Computed values

With DFT-r2SCAN, we obtain for tetragonal InLi₂BS₄ (space group #82) a volume of 19 A^3/atom.
With PET-OMAD-S (machine-learned potential), we obtain for tetragonal CdRh₅ (space group #123) ([110] axis strained uniaxially by +2.4%) a volume of 14 A^3/atom.
Calculations on YInSc2Te2 (space group P4mm) with DFT-r2SCAN yield a volume of 27 A^3/atom.
Calculations on cubic SnHfPd₆ (space group #225) with DFT-PBEsol yield a volume of 16 A^3/atom.
Calculations on triclinic Ta₄As₅P₃ (space group #1) with MACE-MPA-0 (machine-learned potential) yield a volume of 17 A^3/atom.
With PET-OMat-S (machine-learned potential), we obtain for SrAl2C2 (space group P-3m1) (-1% biaxial strain in the (0001) plane) a volume of 14 A^3/atom.
Calculations on rhombohedral InTlBr₃ (space group #146) with PET-OMAD-S (machine-learned potential) yield a volume of 35 A^3/atom.
Calculations on trigonal Zr₃SSe₅ (space group #156) (+2% equibiaxial strain in (0001)) with r²SCAN+D3(BJ) yield a volume of 26 A^3/atom.
Calculations on tetragonal ZnAgAu₂ (space group #123) with r²SCAN-L yield a volume of 17 A^3/atom.
Calculations on tetragonal Zn₂NbSi (space group #123) with DFT-PBEsol yield a volume of 14 A^3/atom.
Calculations on monoclinic PtSnHf₂Se₈ (space group #10) ([100] axis strained uniaxially by +2.4%) with r²SCAN+D3(BJ) yield a volume of 25 A^3/atom.
With rVV10, we obtain for rhombohedral GaIn₃Se₃S (space group #160) (pressure: 2 GPa) a volume of 27 A^3/atom.